{"compound": "bare W(110)", "system": "Al atom (bonded to 4 W of the surface) of the adsorbed product of the step AlMe* → Al* + Me* (earlier: AlMe3 monomer dissociates at its bond to Me, then the fragment gives Me to the face), coverage 0.88 per nm²", "method": "r²SCAN+rVV10", "remark": "the product may have lower forms", "minimum Al–W bond distance to the substrate [Å]": 2.55, "maximum Al–W bond distance to the substrate [Å]": 2.99, "height above the topmost non-hydrogen atom of the adsorbate-free surface [Å]": 1.9}
{"compound": "interstitial-type O defect near the boundary of non-crystalline HfO2 on non-crystalline InGaZnO4", "system": "0.7 Å into the amorphous InGaZnO4 from interface 2, bonded to 1 Hf + 1 In + 1 O at charge +1, bonded to 2 Hf + 1 In at charge -2, Fermi level at the VBM of amorphous InGaZnO4, against O2 molecules", "method": "HSE06", "remark": "one site in one model; the defect moves or rebonds away from this site; not checked against measurements", "defect formation energy E_f for q = -2 [eV]": 5.36}
{"compound": "Ga-Zn-O in the amorphous phase (Ga:Zn at. ratio 1:5)", "system": "O atom (neighbours Ga at 1.79 Å (which has 4 O), Zn at 1.89 Å (3 O), Zn at 1.97 Å (4 O); 3.08 Å from the defect) at an O vacancy holding one H (charge 0; as H on metal; the missing O was bonded to 4 Zn; nearest metals Zn at 1.9 Å, Zn at 2.0 Å, Zn at 2.1 Å, Zn at 2.4 Å and Zn at 3.6 Å)", "method": "r2SCAN", "remark": "not checked against measurements; a learned potential made the glass; this form is never the stable one in HSE06", "¹⁷O isotropic hyperfine coupling constant [MHz]": -40.0, "oxygen-17 principal hyperfine parameter A of smallest magnitude [MHz]": -29.4, "¹⁷O hyperfine principal value (intermediate in magnitude) [MHz]": -29.6, "principal ¹⁷O hyperfine coupling constant of largest magnitude [MHz]": -60.9}
{"compound": "the gas-phase reaction Nb((CH3)3CN)(N(CH3)2)3 → Nb((CH3)3CN)(CH3NCH2)(N(CH3)2) + HN(CH3)2", "method": "transition-state theory on r²SCAN-D4//PBE0-D3(BJ) with Lindemann falloff", "remark": "the same calculation in ωB97M-V missed its lab check on main-group rates; the saddle lies below the separated products", "log10(k_max / s⁻¹) at 300 °C in 100 Pa N2, with k_max an upper bound on the rate constant": -1.8}
{"compound": "wurtzite beryllia", "system": "Er_Be", "method": "G0W0 from r²SCAN + r²SCAN relaxation energies", "remark": "an unsure finite-size correction; a charge may not be stable; the host's gap may be too narrow; the carriers probably lie mostly on the host's atoms; not converged with the cell's size; not checked against measurements; 4f levels left out", "(−3/−2) thermodynamic transition level above the valence band edge [eV]": 9.80}
{"compound": "3C-silicon carbide", "space_group": "No. 216", "system": "migration of the Sn_Si–Vac_Si pair, path: the lowest for long-range travel, charge +1", "method": "r2SCAN", "remark": "not checked against measurements", "migration barrier at a hydrostatic volumetric strain of -1.5% [eV]": 7.493, "migration barrier at a hydrostatic volumetric strain of +1.5% [eV]": 6.954, "diffusion barrier with -2% equibiaxial strain applied in the (001) plane (most favourable orientation) [eV]": 7.082, "diffusion barrier with +2% equibiaxial strain applied in the (001) plane (most favourable orientation) [eV]": 6.305, "minimum hopping barrier among orientations at ε = -1% under uniaxial stress σ ∥ [110] [eV]": 7.299, "minimum hopping barrier among orientations at ε = +1% under uniaxial stress σ ∥ [110] [eV]": 7.086}
{"compound": "α-cristobalite SiO2(101) with 4.9 single silanols per nm²", "system": "reaction O-SiH(NMe2)(OH)* + H2O → O-SiH(OH)2* + HNMe2 (co-reactant's ligand exchange; following O-H* + SiH(NMe2)3 → O-SiH(NMe2)2* + HNMe2 and then O-SiH(NMe2)2* + H2O → O-SiH(NMe2)(OH)* + HNMe2; the grafted Si is bonded to one O of the surface), 1.63 nm² cell", "method": "HSE06-D3(BJ)//r²SCAN+rVV10", "computed thin-slab band gap with surface states for the starting surface [eV]": 6.07, "ε_HOMO of the starting slab relative to the vacuum level [eV]": -7.20, "slab LUMO energy relative to vacuum before the reaction step [eV]": -1.13, "computed HOMO–LUMO gap of the thin slab at the TS (including surface states) [eV]": 6.98, "computed electronic gap of the thin slab model with its surface states following the reaction and release of any volatile product [eV]": 7.72, "post-reaction HOMO level of the slab relative to E_vac (any gaseous by-product removed) [eV]": -9.15}
{"compound": "diffusion of the pair of substitutional W and a vacancy on Al sites in bulk CsCl-type IrAl", "method": "r2SCAN", "remark": "not checked against measurements", "barrier to migration [eV]": 4.05}
{"compound": "the reaction Ir(cyclo[CCHCHCHCH])(CO)2* → Ir(CO)2* + cyclo[CCHCHCHCH]* on Ir(100)", "method": "harmonic transition-state theory on r²SCAN+rVV10//rev-vdW-DF2", "remark": "the same calculation in rev-vdW-DF2 missed its lab check on barriers; an adsorbate's ring lies on the surface, and has nearly left its metal", "log10(k_1/s⁻¹), forward step, T = 200 °C": 4.8, "log10(k_1/s⁻¹), forward step, T = 300 °C": 6.3, "log10(k_1/s⁻¹), forward step, T = 400 °C": 7.3}
{"compound": "amorphous oxide with a metal composition of In:Ga:Zn = 5:1:3", "system": "O atom (bonded to 1 In and 3 Zn; 2.96 Å from the defect) at an O vacancy holding two H (charge +2; as one H on metal and a hydroxyl; the missing O was bonded to 2 In, 1 Ga and 1 Zn; nearest metals In at 2.2 Å, Zn at 2.2 Å, In at 2.3 Å, Ga at 2.3 Å and In at 3.4 Å)", "method": "HSE06 on r²SCAN geometries", "remark": "such values missed their lab check; a learned potential made the glass", "¹⁷O C_Q [MHz]": -1.67}
{"compound": "bismuth interstitial in amorphous La2O3", "system": "total charge +1, sample mean over the set of cells", "method": "HSE06 on r²SCAN geometries", "remark": "not checked against measurements; a learned potential made the glass; a lower path may be missing; a saddle is unconfirmed; the glass settles at the lowest site, which raises the barrier", "E_m (10 Å, from lowest-energy site) [eV]": 6.57}
{"compound": "SiH2Cl2 on Si-terminated CoSi2(111) with 1.3 iPr-amd nm⁻² preadsorbed", "system": "1.49 nm² cell, iPr-amd: N,N'-diisopropylacetamidinate", "method": "r²SCAN+rVV10//rev-vdW-DF2", "remark": "the same calculation in rev-vdW-DF2 missed its lab check on clean surfaces; the clean surface's cell may differ in width", "coverage-induced change in adsorption energy from the clean surface (positive if weaker) [eV]": -0.01}
{"compound": "bixbyite In2O3", "space_group": "Ia-3", "system": "Te on O's site, net spin 1 μB at charge +1 and 0 μB at charge 0", "method": "r2SCAN", "remark": "one charge is never the lowest (negative U); such barriers missed their lab check, and real ones can be far lower", "E_b,n (classical, CC diagram, q = +1 before capture) [eV]": 0.12}
{"compound": "In-Zn-O in the amorphous phase (In:Zn at. ratio 2:1)", "system": "O atom (bonded to 3 In at 2.07 to 2.18 Å), defect-free quenched configuration #6", "method": "r2SCAN", "remark": "such values missed their lab check; a learned potential made the glass", "¹⁷O C_Q [MHz]": 1.68, "asymmetry η_Q of the quadrupole coupling tensor": 0.89}
{"compound": "monoclinic hafnium dioxide", "space_group": "No. 14", "system": "(N_i + Nb_Hf) complex, charge +1, spin 1/2, about C1 symmetry, nucleus: O with 2 Hf at 2.06 Å and 1 Nb at 2.10 Å, 2.6 Å from the atom with the most spin", "method": "PBEsol on HSE06 geometries", "remark": "this charge is never the stable one", "isotropic ¹⁷O hyperfine constant A_iso [MHz]": -6.36, "A_dip(¹⁷O) (A∥ = A_iso + 2A_dip) [MHz]": -5.58, "nuclear quadrupole coupling constant of ¹⁷O [MHz]": -1.35, "spin-up minus spin-down electron count in the atom's Voronoi cell [electrons]": 0.034}
{"compound": "rutile stannic oxide", "space_group": "No. 136", "system": "Cr_Sn, charge +2, spin 1, about C2v symmetry, nucleus: Sn with 6 O at 2.02 to 2.21 Å, 4.08 Å from the atom with the most spin, mean of 2 alike", "method": "r²SCAN on HSE06 geometries", "remark": "the isotropic part lacks core polarization", "isotropic ¹¹⁹Sn hyperfine coupling constant A_iso [MHz]": 62.4, "axial component b of the tin-119 hyperfine tensor (A∥ = A_iso + 2b) [MHz]": 2.95}
{"compound": "metallic rhodium", "space_group": "No. 225", "system": "(001)[110] shear loading, all other σ_ij = 0", "method": "r2SCAN", "frequency of the softest non-translational phonon mode in a small supercell under 10.5% shear strain (negative values denote imaginary modes) [THz]": 1.43}
{"compound": "tungsten carbide", "space_group": "No. 187", "system": "WC-type, [2-1-10] tension under a constant hydrostatic tensile stress of 2 GPa, other stress components relaxed, stress and strain relative to the hydrostatic state", "method": "r2SCAN", "lateral strain in the [0001] direction at 30% elongation [%]": -2.9}
{"compound": "hydroxylated monoclinic ZrO2(-111), with 2.3 terminal OH, 2.3 bridging OH and 2.3 H2O per nm²", "system": "etch step *Zr + *OH + HCl(g) + H2O(g) → *Zr-Cl + H2O(g) + H2O(g) (HCl turning OH into H2O, with H2O as the proton's relay), 1.33 nm² cell", "method": "HSE06-D3(BJ)//r²SCAN+rVV10", "computed electronic band gap of the thin slab prior to the step, with surface states included [eV]": 5.58, "position of the slab's highest filled level prior to reaction, with the vacuum level set to zero [eV]": -7.37, "lowest unoccupied level of the slab relative to the vacuum level before reaction [eV]": -1.79, "computed E_LUMO − E_HOMO of the reacted thin slab (surface states counted, any gas product removed) [eV]": 5.49, "E_HOMO of the reacted slab (E_vac = 0, any gas product removed) [eV]": -7.53, "E_LUMO − E_vac of the slab (after the step, any gaseous product desorbed) [eV]": -2.03}
{"compound": "amorphous Ga-Zn oxide (Ga:Zn = 1:1)", "system": "Ga atom (bonded to 4 O at 1.83 to 1.86 Å), defect-free, quenched sample 7", "method": "HSE06 on r²SCAN geometries", "remark": "such values missed their lab check; a learned potential made the glass", "⁷¹Ga quadrupolar coupling constant C_Q [MHz]": -8.3}
{"compound": "EtOH/Cu(110) (clean surface)", "system": "not dissociated, surface concentration 0.93E14 cm-2", "method": "r²SCAN+rVV10", "deformation energy of the substrate [eV]": 0.02, "deformation energy of the adsorbate [eV]": 0.02, "ΔE_int of the deformed adsorbate and slab [eV]": -0.91, "E_ads,nl (nonlocal dispersion part of the adsorption energy) [eV]": -0.27}
{"compound": "bare InP(110)", "system": "reaction TiCl4 → TiCl3* + Cl* (dissociative adsorption), 1.47 nm² cell", "method": "r²SCAN+rVV10", "bond distance of the new Ti-P bond in the product state [Å]": 2.34, "bond distance of the new Cl-In bond in the product state [Å]": 2.38}
{"compound": "Ga-Zn-O in the amorphous phase (Ga:Zn at. ratio 5:1)", "system": "O atom (bonded to 3 Ga; 2.51 Å from the defect) at interstitial H (charge -1; as a hydroxyl; nearest metals Ga at 2.5 Å, Zn at 2.6 Å, Ga at 2.7 Å, Zn at 2.8 Å and Ga at 3.0 Å)", "method": "LAK on r²SCAN geometries", "remark": "such values missed their lab check; a learned potential made the glass; metals trap two of the electrons", "¹⁷O C_Q [MHz]": 5.95}
{"compound": "the reaction CH2CHNCH2* → CH2NCHCH* + H* on Al-terminated Ni2Al3(10-11)", "method": "r²SCAN+rVV10//rev-vdW-DF2", "remark": "not checked against measurements", "surface reaction energy ΔE, each adsorbate in its own cell [eV]": 0.31}
{"compound": "Ga-Zn-O in the amorphous phase (Ga:Zn at. ratio 2:1)", "system": "O atom (bonded to 2 Ga and 1 Zn; 2.69 Å from the defect) at an O vacancy with one H 4.1 Å away (charge -1; as H on metal; the missing O was bonded to 2 Ga and 1 Zn; the metals nearest to the vacant site are Zn at 1.3 Å, Ga at 1.4 Å, Ga at 2.5 Å, Ga at 3.3 Å and Ga at 3.7 Å)", "method": "HSE06 on r²SCAN geometries", "remark": "such values missed their lab check; a learned potential made the glass; metals trap two of the electrons; includes a lasting rearrangement of the glass", "¹⁷O C_Q [MHz]": 3.83}
{"compound": "β-Si3N4(10-10) (NH2: 4.5 nm⁻², NH: 4.5 nm⁻²)", "system": "band of the symmetric C-H stretch of CH3 bonded to N (the higher in wavenumber of 2 such; 3 modes per cell) at the reacting site after the step N-H* + Hf(NMe2)4 → N-Hf(NMe2)3* + HNMe2, cell area 1.3 nm²", "method": "r²SCAN+rVV10", "remark": "such values missed their lab check in r2SCAN+rVV10; the product may have lower forms", "intensity-weighted centroid of the harmonic frequencies [cm-1]": 2915, "band position with Morse anharmonic correction [cm-1]": 2786, "ν̃_harm with H replaced by ²H [cm-1]": 2096}
{"compound": "Pb2ZrTiO6", "space_group": "R3m", "system": "Li on Zr's site, with the pure elements as reservoirs", "method": "HSE06", "remark": "a hybrid suits this metal reservoir poorly; not checked against measurements", "formation energy (E_F = E_g/2) [eV]": 5.24, "stable charge state q at midgap E_F [e]": -3, "ΔE_f(q = +1) with the Fermi energy at the VBM [eV]": 8.33, "ΔE_f(q = 0) with the Fermi energy at the VBM [eV]": 8.75, "ΔE_f(q = -3) with the Fermi energy at the VBM [eV]": 11.11}
{"compound": "wurtzite AlN", "space_group": "P63mc", "system": "S on N's site next to a vacancy of Al, charge -1, spin 1/2, about C1 symmetry, nucleus: Al with 4 N at 1.87 to 1.89 Å, 1.87 Å from the atom with the most spin", "method": "DD-PBE0 on HSE06 geometries", "remark": "the isotropic part lacks core polarization", "isotropic ²⁷Al HFCC [MHz]": -29.7, "axial part b of the aluminum-27 hyperfine interaction (A∥ = A_iso + 2b) [MHz]": 1.06}
{"compound": "diniobium nitride", "space_group": "No. 162", "system": "beryllium hopping between interstitial positions", "method": "r2SCAN", "remark": "not checked against measurements", "migration energy in the (001) plane [eV]": 2.11, "migration barrier in all three dimensions [eV]": 3.00, "formation energy of the highest transition state for Be migration, referenced to bulk Be [eV]": 4.10}
{"compound": "amorphous In-Ga-Zn oxide (In:Ga:Zn = 2:1:3)", "system": "Zn atom (bonded to 5 O at 1.93 to 2.23 Å), defect-free, quenched sample 5", "method": "HSE06 on r²SCAN geometries", "remark": "such values missed their lab check; a learned potential made the glass", "⁶⁷Zn C_Q [MHz]": -26.5}
{"compound": "homogeneous gas reaction SiH(CH3)3 + GeH2 → CH3Si(CH3)2GeH3 (bond insertion)", "method": "ωB97X-D3(BJ)", "entropy change from separated reactants to the transition state on the singlet potential energy surface at 298 K and 1 bar [J/(mol K)]": -145.9, "ZPE(TS) − ΣZPE(isolated reactants) for the singlet path [kJ/mol]": 7.3}
{"compound": "amorphous oxide with a metal composition of In:Ga:Zn = 2:3:1", "system": "O atom (bonded to 3 Ga; 3.32 Å from the defect) at interstitial H (charge -1; as H on metal; nearest metals In at 1.7 Å, Zn at 2.7 Å, Zn at 2.9 Å, Ga at 3.3 Å and Ga at 3.8 Å)", "method": "r2SCAN", "remark": "such values missed their lab check; a learned potential made the glass; usually not the lowest form at this charge; includes a lasting rearrangement of the glass", "¹⁷O C_Q [MHz]": 5.12, "asymmetry η_Q of the quadrupole coupling tensor": 0.39}